| crystal | space group | method | shear modulus (Hill average) [GPa] | Young's modulus (Hill average) [GPa] | elastic constant C11 [GPa] | elastic constant C12 [GPa] | elastic constant C13 [GPa] | elastic constant C33 [GPa] |
|---|---|---|---|---|---|---|---|---|
| SrPbBi₂ | No. 123 | PET-OMAD-S (machine-learned potential) | 15.27 | 40.84 | 54.28 | 37.32 | 34.27 | 56.42 |
| Ca₂InSbO₆ | No. 146 | SevenNet-0+D3(BJ) (machine-learned potential) | 59.56 | 155.4 | 252.2 | 124.7 | 88.44 | 148.1 |